Simulation summary

Compound & System & Method & Remark & IAO partial charge on Si in the ground state [e] \\
\hline
HfO2/SiO2/Si0.75Ge0.25(001) (channel strained to Si) & Si atom (bonded to 1 O at 1.65 Å, 1 Br at 2.25 Å, 1 Si at 2.31 Å and 1 Ge at 2.32 Å; bonded to the added Br; 0.8 Å into the Si0.75Ge0.25 from the Si0.75Ge0.25/SiO2 interface at the channel's upper face) at a Si dangling bond (backed by one Ge, one O and one Si) with added Br (charge 0; 0.2 Å into the Si0.75Ge0.25 from the Si0.75Ge0.25/SiO2 interface at the channel's upper face) in a stack & HSE06 & one small model of the interface; the alloy is an ordered stand-in & 0.78 \\